Within HSE06, the V_O–Cl_O center in m-zirconium dioxide (charge 0, spin 1/2, on the O site with 3 Zr at a mean 2.09 Å and the O site with 3 Zr at a mean 2.09 Å, about C1 symmetry, nucleus: Zr with 7 O at 2.07 to 2.27 Å, 3.09 Å from the atom with the most spin) (remark: hardly checked against measurements for such a metal; the orbital term is left out, and may be large; the isotropic part lacks core polarization) is found to have a Zr-91 spin-dipolar hyperfine constant A_dip (A∥ = A_iso + 2A_dip) of -7.17 MHz.